Task: estimate the r2SCAN meta-GGA result for P on Si's site next to P on Si's site in beta-Si3N4 [P63/m] (net spin 0 μB at charge 0 and 1 μB at charge -1) (remark: it has rearranged away from the named sites; one charge is never the lowest (negative U); such barriers missed their lab check, and real ones can be far lower).
Answer: classical capture barrier from the configuration-coordinate curves (hole capture at charge -1) 1.22 eV

Task: estimate the r2SCAN meta-GGA result for a F interstitial (Fᵢ) in fluorite CaF₂ (spin magnetic moments of 0 and 1 μB in charge states +1 and 0, respectively) (remark: the spin is unsure; may be a broken-symmetry spin state; one vibration describes it poorly; the carrier changes its orbital on the way; one charge would lose its carrier to a band; such barriers missed their lab check, and real ones can be far lower).
Answer: classical capture barrier from the configuration-coordinate curves (hole capture at charge 0) 0.29 eV

Task: estimate the DD-r2SCAN result for Be on Al's site in α-Al2O3 [R-3c] (net spin 3 μB at charge +2 and 2 μB at charge +1) (remark: the spin is unsure; the carrier changes its orbital on the way; such barriers missed their lab check, and real ones can be far lower).
Answer: classical capture barrier from the configuration-coordinate curves (hole capture at charge +1) 0.00 eV and Marcus capture barrier (hole capture at charge +1) 0.00 eV

Task: estimate the HISS result for Se on O's site in bixbyite In2O3 [Ia-3] (net spin 1 μB at charge +3 and 0 μB at charge +2, in a metastable form at charge +3) (remark: it has rearranged away from the named sites; one charge is never the lowest (negative U); such barriers missed their lab check, and real ones can be far lower).
Answer: classical capture barrier from the configuration-coordinate curves (electron capture at charge +3) 1.12 eV and Marcus capture barrier (electron capture at charge +3) 1.54 eV

Q: What does HSE06 hybrid DFT give for Rh at the Hf position (Rh_Hf) in HfZrO₄ (hafnium zirconium oxide) [Pc, no. 7] (total magnetic moment 0 μB for q = -3 and 1 μB for q = -4, metastable configuration at q = -3) (remark: it has rearranged away from the named sites; one charge is never the lowest (negative U); such barriers missed their lab check, and real ones can be far lower)?
A: The classical capture barrier from the configuration-coordinate curves (electron capture at charge -3) is 0.07 eV and the Marcus capture barrier (electron capture at charge -3) is 0.06 eV.

Task: estimate the r2SCAN meta-GGA result for Se at the O position (Se_O) in monoclinic Ga₂O₃ (3-fold Ga-coordinated O site, mean distance 1.91 Å, total magnetic moment 1 μB for q = +3 and 0 μB for q = +2) (remark: one charge is never the lowest (negative U); such barriers missed their lab check, and real ones can be far lower).
Answer: classical capture barrier from the configuration-coordinate curves (electron capture at charge +3) 0.72 eV

Task: estimate the r2SCAN meta-GGA result for the Be–vacancy complex (Be_Ga–V_As) in zinc-blende GaAs [F-43m, no. 216] (spin magnetic moments of 1 and 0 μB in charge states -1 and -2, respectively) (remark: one charge is never the lowest (negative U); the pair isn't bound at some charges; one vibration describes it poorly; such barriers missed their lab check, and real ones can be far lower).
Answer: classical capture barrier from the configuration-coordinate curves (electron capture at charge -1) 0.09 eV, Marcus capture barrier (electron capture at charge -1) 0.06 eV and Marcus capture barrier (hole capture at charge -2) 0.13 eV

Task: estimate the HSE06 hybrid DFT result for Tc at the Si position (Tc_Si) in low quartz (SiO₂) (total magnetic moment 3 μB for q = -2 and 4 μB for q = -3, metastable configuration at q = -2) (remark: an unsure charge correction; such barriers missed their lab check, and real ones can be far lower).
Answer: classical capture barrier from the configuration-coordinate curves (electron capture at charge -2) 0.14 eV and Marcus capture barrier (electron capture at charge -2) 0.14 eV

Q: What does HSE06 hybrid DFT give for Zn on Y's site in cubic Y2O3 [Ia-3] (on the Y site with 6 O neighbours at a mean 2.28 Å, net spin 2 μB at charge +1 and 1 μB at charge 0) (remark: the same atoms are lower as another defect; the carrier changes its orbital on the way; the host also self-traps holes; such barriers missed their lab check, and real ones can be far lower)?
A: The classical capture barrier from the configuration-coordinate curves (hole capture at charge 0) is 0.01 eV and the Marcus capture barrier (hole capture at charge 0) is 0.02 eV.

Q: What does DD-r2SCAN give for the Fe–N complex (Fe_Ga–Nᵢ) in wurtzite GaN (spin magnetic moments of 4 and 3 μB in charge states 0 and -1, respectively) (remark: such barriers missed their lab check, and real ones can be far lower)?
A: The classical capture barrier from the configuration-coordinate curves (electron capture at charge 0) is 0.04 eV and the Marcus capture barrier (electron capture at charge 0) is 0.04 eV.

Q: What does HSE06 hybrid DFT give for Ta at the Zr position (Ta_Zr) in m-ZrO₂ (spin magnetic moments of 0 and 1 μB in charge states +1 and 0, respectively) (remark: from an extrapolated curve; such barriers missed their lab check, and real ones can be far lower)?
A: The classical capture barrier from the configuration-coordinate curves (electron capture at charge +1) is 0.00 eV and the Marcus capture barrier (electron capture at charge +1) is 0.00 eV.

Task: estimate the HISS result for Cr on Ti's site in rutile TiO2 [P42/mnm] (net spin 0 μB at charge +2 and 1 μB at charge +1) (remark: a lower electronic state was found; depends on the cell's size; the host also self-traps holes; such barriers missed their lab check, and real ones can be far lower).
Answer: classical capture barrier from the configuration-coordinate curves (hole capture at charge +1) 0.20 eV and Marcus capture barrier (hole capture at charge +1) 0.16 eV

Task: estimate the r2SCAN meta-GGA result for the N–Ta complex (N_O–Ta_Hf) in monoclinic HfO₂ (on O bonded to 3 Hf at 2.08 Å on average, magnetization 1 μB per cell at charge +3 and 0 μB per cell at charge +2, not the lowest-energy form at charge +3) (remark: one charge is never the lowest (negative U); the pair isn't bound at some charges; the host also self-traps holes; from an extrapolated curve; such barriers missed their lab check, and real ones can be far lower).
Answer: classical capture barrier from the configuration-coordinate curves (hole capture at charge +2) 0.06 eV and Marcus capture barrier (hole capture at charge +2) 0.07 eV

Q: What does HSE06 hybrid DFT give for the C–F complex (C_Si–Fᵢ) in 4H-SiC [P6₃mc, no. 186] (hexagonal Si site, spin moment 1 μB in charge state 0 and 0 μB in charge state -1, metastable in charge state -1) (remark: one charge is never the lowest (negative U); the pair isn't bound at some charges; such barriers missed their lab check, and real ones can be far lower)?
A: The classical capture barrier from the configuration-coordinate curves (electron capture at charge 0) is 0.04 eV, the Marcus capture barrier (electron capture at charge 0) is 0.06 eV and the Marcus capture barrier (hole capture at charge -1) is 1.59 eV.

Task: estimate the r2SCAN meta-GGA result for the Ga–vacancy complex (Ga_Al–V_Al) in w-AlN (spin magnetic moments of 2 and 3 μB in charge states +1 and 0, respectively) (remark: may be a broken-symmetry spin state; such barriers missed their lab check, and real ones can be far lower).
Answer: classical capture barrier from the configuration-coordinate curves (hole capture at charge 0) 0.00 eV and Marcus capture barrier (hole capture at charge 0) 0.00 eV

Q: What does HISS give for B on Be's site in wurtzite BeO [P63mc] (net spin 1 μB at charge -2 and 0 μB at charge -3, in a metastable form at charge -3) (remark: it has rearranged away from the named sites; one charge is never the lowest (negative U); such barriers missed their lab check, and real ones can be far lower)?
A: The classical capture barrier from the configuration-coordinate curves (electron capture at charge -2) is 0.01 eV and the Marcus capture barrier (electron capture at charge -2) is 0.01 eV.

Task: estimate the HISS result for Cr at the Ti position (Cr_Ti) in antiferrodistortive SrTiO₃ (spin magnetic moments of 2 and 3 μB in charge states 0 and -1, respectively) (remark: the carrier changes its orbital on the way; depends on the cell's size; may include a distortion of the host itself; from an extrapolated curve; such barriers missed their lab check, and real ones can be far lower).
Answer: classical capture barrier from the configuration-coordinate curves (hole capture at charge -1) 0.01 eV

Q: What does DD-r2SCAN give for Ti at the Hf position (Ti_Hf) in HfSiO₄ [I4₁/amd, no. 141] (spin magnetic moments of 1 and 0 μB in charge states +1 and 0, respectively) (remark: the carrier changes its orbital on the way; from an extrapolated curve; such barriers missed their lab check, and real ones can be far lower)?
A: The classical capture barrier from the configuration-coordinate curves (hole capture at charge 0) is 0.09 eV and the Marcus capture barrier (hole capture at charge 0) is 0.09 eV.

Q: What does HISS give for Sb at the Al position (Sb_Al) in rhombohedral LaAlO₃ [R-3c, no. 167] (spin magnetic moments of 0 and 1 μB in charge states +2 and +1, respectively) (remark: one charge is never the lowest (negative U); from an extrapolated curve; such barriers missed their lab check, and real ones can be far lower)?
A: The classical capture barrier from the configuration-coordinate curves (electron capture at charge +2) is 0.31 eV, the Marcus capture barrier (electron capture at charge +2) is 0.30 eV and the Marcus capture barrier (hole capture at charge +1) is 2.20 eV.

Task: estimate the HISS result for Mn at the B position (Mn_B) in cubic BAs [F-43m, no. 216] (spin magnetic moments of 3 and 4 μB in charge states +1 and 0, respectively) (remark: may be a broken-symmetry spin state; the carrier changes its orbital on the way; such barriers missed their lab check, and real ones can be far lower).
Answer: classical capture barrier from the configuration-coordinate curves (hole capture at charge 0) 0.00 eV and Marcus capture barrier (hole capture at charge 0) 0.00 eV

Task: estimate the DD-r2SCAN result for C at the N position (C_N) in BN [F-43m, no. 216] (spin magnetic moments of 0 and 1 μB in charge states +1 and 0, respectively) (remark: such barriers missed their lab check, and real ones can be far lower).
Answer: classical capture barrier from the configuration-coordinate curves (hole capture at charge 0) 0.00 eV and Marcus capture barrier (hole capture at charge 0) 0.02 eV

Task: estimate the HSE06 hybrid DFT result for Pb at the Mg position (Pb_Mg) in rock-salt MgO (spin magnetic moments of 0 and 1 μB in charge states +2 and +1, respectively) (remark: such barriers missed their lab check, and real ones can be far lower).
Answer: classical capture barrier from the configuration-coordinate curves (electron capture at charge +2) 0.80 eV, Marcus capture barrier (electron capture at charge +2) 0.79 eV, classical capture barrier from the configuration-coordinate curves (hole capture at charge +1) 0.51 eV and Marcus capture barrier (hole capture at charge +1) 0.39 eV

Q: What does HSE06 hybrid DFT give for C at the O position (C_O) in wurtzite ZnO [P6₃mc, no. 186] (spin magnetic moments of 2 and 1 μB in charge states 0 and -1, respectively) (remark: from an extrapolated curve; such barriers missed their lab check, and real ones can be far lower)?
A: The classical capture barrier from the configuration-coordinate curves (hole capture at charge -1) is 0.78 eV.